Calculated properties

DFT (PBEsol) predicts that ordered Hf0.25Zr0.75C [P4/mmm] has a bulk resistivity at room temperature of 17.1 μΩ cm.